r²SCAN gives the (110) surface of B1 tantalum carbide (TaC-terminated, with TaC beneath) a WF of 3.99 eV. Experiment gives TaC (Fm-3m) a work function of 3.8 eV.

r²SCAN predicts that the (100) surface of Ba₄Ir₃O₁₀ (P2₁/c, no. 14) (O-terminated, with Ba and IrO beneath) has an O surface-atom displacement along the outward normal, referenced to the slab center of -0.01 Å.

r2SCAN+rVV10 with HSE06 band edges gives a native Ge interstitial (Geᵢ) in Tl₂GeSe₃ (P1̄, no. 2) (defect formation energy minimized over growth conditions) (remark: further charges may be stable) a formation energy (charge +4, Fermi level at VBM) of 0.44 eV, a formation energy (charge +3, Fermi level at VBM) of 0.19 eV, a formation energy (charge +2, Fermi level at VBM) of -0.14 eV and a formation energy (charge +1, Fermi level at VBM) of 1.18 eV.

r2SCAN with HSE06 band edges gives Mg incorporated on the Al sublattice (Mg_Al) in CuAl₃As₂Se₂ (P4̄m2, no. 115) (Wyckoff position 2f (0.5, 0.5, 0.25), growth conditions most favorable for the defect) an E_form (E_F at midgap) of 0.57 eV.

HSE gives the (21-30) surface of Rb2PdC2 (P-3m1) (ending in Rb over PdC2, from the bulk band edges) a CBM depth below vacuum of 1.06 eV.

r2SCAN+rVV10 gives the (021) surface of In₂Te (Cmcm, no. 63) (Te-terminated, with In beneath) a WF of 4.47 eV.

r²SCAN gives the (10-11) surface of Cu10Sn3 (P63/m) (ending in half a plane of Cu over Sn and, on the other side, ending in half a plane of Cu over Cu) a mean surface energy γ of 1.21 J m⁻² and a mean tensile surface stress τ (in-plane average) of 1.7 N/m.

r²SCAN predicts that the (101) surface of RbF·H₂O (Pnma, no. 62) (RbO₂-terminated, with 2 H beneath) has a Rb surface-atom displacement along the outward normal, referenced to the slab center of -0.10 Å.

r2SCAN with HSE06 band edges gives a native Pr interstitial (Prᵢ) in PrBO₃ (praseodymium borate) (Pnma, no. 62) (defect formation energy minimized over growth conditions) a formation energy (charge +3, Fermi level at VBM) of -5.12 eV, a formation energy (charge +2, Fermi level at VBM) of -1.18 eV, a formation energy (charge +1, Fermi level at VBM) of 3.48 eV, a formation energy (charge 0, Fermi level at VBM) of 8.36 eV, a formation energy (charge -1, Fermi level at VBM) of 13.53 eV and a formation energy (charge -2, Fermi level at VBM) of 18.82 eV.

r2SCAN+rVV10 gives a self-trapped electron in CuScSb2S5 (Cmc21) (remark: no self-trapped carrier was found) an energy gain of the trapped state over the delocalized state of 0.00 eV.

r2SCAN+rVV10 gives the (101) surface of Ga₂Se₃ (gallium(III) selenide) (I4₁md, no. 109) (terminated by a half layer of Ga, with Se beneath, from the bulk band edges) a VBM depth below vacuum of 6.01 eV.

r2SCAN with HSE06 band edges gives O on As's site in BeSiAsP (Cc) (in the growth that favours it most) a formation energy (charge +1, Fermi level at VBM) of 2.39 eV, a formation energy (charge 0, Fermi level at VBM) of 3.57 eV and a formation energy (charge -1, Fermi level at VBM) of 4.85 eV.